DFT results

1. intermediate in the aqueous cleavage of the Hf-O bond of HfF3-OSi(OH)3 (a cluster model of a silicate of Hf) by HF with H3O⁺, 3 further explicit waters, etchant at 1 mol/L, its parts already together, a path on which the metal first binds the new group; at this point: with the bond whole and a new group other than water on the metal: ωB97M-V/SMD//B3LYP-D4 Wiberg bond index of the Hf–O bond to the leaving group 0.31, IAO partial charge of the central Hf 1.93 e, leaving-oxygen IAO charge -0.85 e